According to PBE, Pd2 S1 Se3 in No. 7 (at 2 GPa) has a N(E) within ~0.4 eV of EF of 0.556 states/eV per atom.
At the PBE level, Ge1 Ru2 Si1 in No. 123 (+1% isotropic strain within the (110) plane) shows an average volume per atom of 13.5 Å³ per atom.
At the HSE06 level, Si7Ge in P-43m shows a calculated Eg^dir of 0.983 eV.
According to PBE0@PBE, a two-dimensional structure of Ge1 S2 Sn1 (lattice parameters set to SnGeSe₂ values) (remark: doubtful) has a conduction band minimum below the vacuum level of 2.73 eV.
At the rigid-ion Morse (force field) level, Ba2 O9 Sr1 Ti3 in No. 164 (under uniaxial strain of -1% in the [112̄0] direction) shows an average volume per atom of 12.5 Å³ per atom.
At the PET-MAD-S 1.6 (machine-learned potential) level, B1 Cl4 Na1 in No. 63 shows a bulk modulus B of 12 GPa.
At the r²SCAN+D3(BJ) level, Ga1 In3 S2 Se2 in No. 156 (+3% biaxial strain in (0001), no Poisson relaxation) shows a calculated Eg^dir of 0.590 eV.
At the PET-OMat-S+D3(BJ) (machine-learned potential) level, Ca3PCl3 in Pm-3m shows an enthalpy of formation of -2.23 eV/atom.